RPBE//rev-vdW-DF2 run on RuCl2(CO)3 adsorbed on Ru/Si-terminated CsCl-type RuSi(110) precovered with 6.2 CH3 per nm², 0.97 nm² cell (remark: the same calculation in rev-vdW-DF2 missed its lab check on clean surfaces; the surface itself rearranges; the layer rearranges into a higher form than its reference, and a lower one may exist; an adsorbed state may be short-lived) finished: adsorption energy E_ads (negative = bound) = 1.74 eV, shift in adsorption energy vs. the clean surface (positive if weaker) = 2.91 eV
ωB97M-V//r2SCAN+rVV10 run on otherwise bare GaSb(110) slab with adsorbed methanol, 0.63 intact molecules per nm² (remark: the same calculation in r2SCAN+rVV10 missed its lab check) finished: adsorption energy (negative if bound) = -0.94 eV
optB88-vdW//rev-vdW-DF2 run on PF₃-precovered (1.7 nm⁻²), Si-terminated NiSi₂(111) with adsorbed SiH₃CH₃, A = 1.15 nm² (remark: the same calculation in rev-vdW-DF2 missed its lab check on clean surfaces) finished: adsorption energy E_ads (negative = bound) = -0.42 eV, shift in adsorption energy vs. the clean surface (positive if weaker) = -0.08 eV
RPBE//rev-vdW-DF2 run on MoF₆ on Si-terminated tetragonal MoSi₂(112) with 14.5 preadsorbed F atoms per nm², A = 1.24 nm² (remark: the same calculation in rev-vdW-DF2 missed its lab check on clean surfaces; the surface itself rearranges; the layer rearranges into a lower form than its reference; it may split as it lands; the layer has a lower arrangement that the search missed; may include a further rebuilding of the surface) finished: adsorption energy E_ads (negative = bound) = 0.33 eV
optB88-vdW//rev-vdW-DF2 run on SiHCl₃ adsorbed on the Si-terminated NbSi₂(101̄2) surface pre-covered by 9.1 Cl nm⁻², A = 1.53 nm² (remark: the same calculation in rev-vdW-DF2 missed its lab check on clean surfaces; the surface itself rearranges; the layer rearranges into a lower form than its reference; an adsorbed state may be short-lived; the layer has a lower arrangement that the search missed; the search may have missed a lower arrangement of the layer; may include a further rebuilding of the surface) finished: adsorption energy E_ads (negative = bound) = -0.49 eV, shift in adsorption energy vs. the clean surface (positive if weaker) = 0.01 eV
RPBE-D3//r2SCAN+rVV10 run on Ti(OiPr)4 adsorbed on chlorinated rutile TiO2(110), with 2.6 terminal Cl and 2.6 bridging Cl per nm², 0.44 intact molecules per nm² (remark: not checked against measurements; partly dissociated, with a bond stretched by over 18%; depends on the slab's thickness; a bond of the surface opens) finished: adsorption energy (negative if bound) = -1.39 eV
rev-vdW-DF2 run on H₂ on acac-precovered Mo(110) (1.7 acac/nm²), 1.75 nm² cell, acac: acetylacetonate (remark: this method missed its lab check on clean surfaces; the search may have missed a lower arrangement of the layer) finished: adsorption energy E_ads (negative = bound) = -0.43 eV
r2SCAN+rVV10//rev-vdW-DF2 run on WBr₅/CH₃-covered tetragonal WSi₂(112) (Si-terminated, 4.8 CH₃/nm²), A = 1.24 nm² (remark: the same calculation in rev-vdW-DF2 missed its lab check on clean surfaces; the surface itself rearranges; the layer rearranges into a higher form than its reference, and a lower one may exist) finished: adsorption energy E_ads (negative = bound) = -1.06 eV, shift in adsorption energy vs. the clean surface (positive if weaker) = 2.70 eV
optB88-vdW//rev-vdW-DF2 run on PF₃ adsorbed on the mixed aluminum/rhodium-terminated (110) face of RhAl already covered with 4.0 Al(CH₃) species per square nanometer, A = 1.01 nm² (remark: the same calculation in rev-vdW-DF2 missed its lab check on clean surfaces) finished: adsorption energy E_ads (negative = bound) = -1.76 eV, shift in adsorption energy vs. the clean surface (positive if weaker) = -0.06 eV
optB88-vdW//rev-vdW-DF2 run on O2 adsorbed on Rh(211) precovered with 1.7 hfac per nm², 1.78 nm² cell, hfac: hexafluoroacetylacetonate (remark: the same calculation in rev-vdW-DF2 missed its lab check on clean surfaces; the layer has a lower arrangement that the search missed; the search may have missed a lower arrangement of the layer) finished: adsorption energy E_ads (negative = bound) = -2.06 eV
RPBE-D3//r2SCAN+rVV10 run on acetic acid adsorbed on β-Si3N4(0001) with 6.0 Cl and 6.0 NH per nm², 0.67 intact molecules per nm² (remark: not checked against measurements) finished: adsorption energy (negative if bound) = -0.25 eV
RPBE//rev-vdW-DF2 run on chd adsorbed on Ir(111) precovered with 1.9 (Cp) per nm², 1.61 nm² cell, chd: 1,3-cyclohexadiene (remark: the same calculation in rev-vdW-DF2 missed its lab check on clean surfaces; the layer has a lower arrangement that the search missed) finished: adsorption energy E_ads (negative = bound) = -0.20 eV
rev-vdW-DF2//r2SCAN+rVV10 run on CH4 adsorbed on bare amorphous HfO2, coverage 0.84 per nm², intact (remark: not checked against measurements; one small patch, and a learned potential made the glass) finished: adsorption energy (negative if bound) = -0.35 eV
RPBE//rev-vdW-DF2 run on IrCl₃ adsorbed on Si-terminated IrSi(011) (axes b < a < c) carrying 8.3 preadsorbed I per nm², A = 1.57 nm² (remark: the same calculation in rev-vdW-DF2 missed its lab check on clean surfaces; the layer rearranges into a higher form than its reference, and a lower one may exist; it may split as it lands) finished: adsorption energy E_ads (negative = bound) = -0.12 eV
rev-vdW-DF2 run on F-precovered Ru(0001) (11.8 F per nm²) with adsorbed NH₃, A = 1.02 nm² (remark: this method missed its lab check on clean surfaces) finished: adsorption energy E_ads (negative = bound) = -2.17 eV, shift in adsorption energy vs. the clean surface (positive if weaker) = -0.98 eV
ωB97M-V//r2SCAN+rVV10 run on acetylacetone (enol) adsorbed on Ge(100)-(2×1), with one SH and one H on each dimer, and every SH on the same side of the row, 0.78 intact molecules per nm² (remark: not checked against measurements) finished: adsorption energy (negative if bound) = -0.58 eV
HSE06-D3//r2SCAN+rVV10 run on Si₀.₅Ge₀.₅(100) with OH on each dimer's Si and H on its Ge, on alternate sides of the row, with adsorbed Si₂H₆, 0.82 intact molecules per nm² (remark: not checked against measurements; one random arrangement of the alloy; at best metastable, as a reacted form is lower in r2SCAN+rVV10) finished: adsorption energy (negative if bound) = -0.58 eV
RPBE//rev-vdW-DF2 run on atomic Br adsorbed on Al-terminated γ-TiAl(110) precovered with 7.3 Br per nm², A = 1.37 nm² (remark: the same calculation in rev-vdW-DF2 missed its lab check on clean surfaces; the surface itself rearranges; an adsorbed state may be short-lived; the layer has a lower arrangement that the search missed; may include a further rebuilding of the surface) finished: adsorption energy E_ads (negative = bound) = -2.60 eV
ωB97M-V//r2SCAN+rVV10 run on AlMe2(OiPr) adsorbed on Si(111), with one CH3 on each top Si atom, 0.87 intact molecules per nm² (remark: not checked against measurements; counts from the monomer, though the vapour can be largely dimers) finished: adsorption energy (negative if bound) = -0.60 eV
RPBE-D3//r2SCAN+rVV10 run on BCl3 adsorbed on fluorinated bixbyite In2O3(111), with 10.1 F per nm², coverage 0.56 per nm², intact (remark: not checked against measurements; one of several forms of this termination; a bond of the surface opens) finished: adsorption energy (negative if bound) = -1.10 eV
optB88-vdW//rev-vdW-DF2 run on MoO₂Cl₂ adsorbed on the Si-terminated Mo₃Si(110) surface pre-covered by 11.8 O nm⁻², A = 1.35 nm² (remark: the same calculation in rev-vdW-DF2 missed its lab check on clean surfaces; the surface itself rearranges; the layer rearranges into a higher form than its reference, and a lower one may exist; it may split as it lands; the layer has a lower arrangement that the search missed) finished: adsorption energy E_ads (negative = bound) = -1.38 eV, shift in adsorption energy vs. the clean surface (positive if weaker) = 1.58 eV
vdW-DF2 run on (benzene)(1,3-cyclohexadiene)ruthenium adsorbed on bare β-Mo2N(001), coverage 0.69 per nm², intact (remark: the same calculation in r2SCAN+rVV10 missed its lab check; partly dissociated, with a bond stretched by over 18%; the surface is metastable, as it has a lower form) finished: adsorption energy (negative if bound) = -2.05 eV
rev-vdW-DF2 run on NiCp(NO) adsorbed on Ni/Si-terminated NiSi(111) precovered with 1.9 (Cp) per nm², 1.54 nm² cell (remark: this method missed its lab check on clean surfaces) finished: adsorption energy E_ads (negative = bound) = -2.62 eV
r2SCAN+rVV10 run on O₂ adsorbed on α-cristobalite SiO₂(101) with 4.9 Si-H per nm², 0.61 intact molecules per nm² (remark: not checked against measurements; at best metastable, as a reacted form is lower in r2SCAN+rVV10) finished: adsorption energy (negative if bound) = -0.14 eV